First-principles data

ordered Hf<sub>0.5</sub>Zr<sub>0.5</sub>O<sub>2</sub> (space group Cmmm, no. 65), at 6 GPa by WC -> calculated smallest direct gap 3.680 eV
B<sub>2</sub>Cr<sub>3</sub>V (space group Fmm2, no. 42) by HSE -> density of states within about 0.2 eV of the Fermi level 0.435 states/eV per atom
anti-ReO3 Cu<sub>3</sub>N, +1.5% uniaxial strain along [111] by AM05 -> energy relative to the unstrained cell 0.506 meV/atom, uniaxial stress, positive in tension 0.831 GPa
AlPt (space group P4/mmm, no. 123) by HSE -> volume 14 Å³ per atom
C<sub>3</sub>PbSi<sub>3</sub>Sn (space group Pm, no. 6) by GGA-PBEsol -> volume 16 Å³ per atom
AlAuCd<sub>2</sub>Se<sub>4</sub> (space group I-42m, no. 121), on the lattice of AgCd2AlSe4 by HSE -> mean distance to the nearest neighbour 2.506 Å, mean distance from the Au site to its 4 nearest neighbours 2.662 Å
AsBaHMg (space group P3m1, no. 156) by N12 -> mean electronic relative permittivity 8.909, long-wavelength refractive index (mean over directions) 2.985, birefringence (extraordinary less ordinary index) -0.176
MoP (space group P63/mmc) by MS1 -> formation energy -0.5 eV per atom
CsBaHgSb (space group F-43m) by GGA-PBEsol -> formation energy -0.6 eV per atom
ordered BeSnP<sub>1.5</sub>As<sub>0.5</sub> (space group C2, no. 5) by GGA-PBEsol -> bulk modulus 75 GPa
CdS<sub>3</sub>Zn<sub>2</sub> (space group I-4m2, no. 119), +1.5% biaxial strain in the (001) plane by Stillinger-Weber (force field) -> volume 22 Å³ per atom
Ga<sub>2</sub>MgTi (space group P4/mmm, no. 123) by MS2 -> density of states within about 0.2 eV of the Fermi level 0.365 states/eV per atom, mean Fermi velocity 5.457 10⁵ m/s
MgTe<sub>4</sub>Y<sub>2</sub> (space group R-3m, no. 166) by BEEF-vdW -> lowest optical phonon at the zone centre (negative if imaginary) 28.22 cm⁻¹
scheelite-type MoO<sub>4</sub>Sr (space group I4<sub>1</sub>/a, no. 88) by WC (remark: doubtful: it includes the strain energy of another functional's geometry) -> formation energy -2.6 eV per atom; vs lab value: formation enthalpy = -370 kcal/mol (298 K)
Al<sub>3</sub>As<sub>2</sub>CuSe<sub>2</sub> (space group P-4m2, no. 115) by HISS -> calculated smallest direct gap 2.394 eV
FrNaHgS2 (space group I-4m2) by r²SCAN -> hole mass (harmonic mean over directions) 0.574 m_e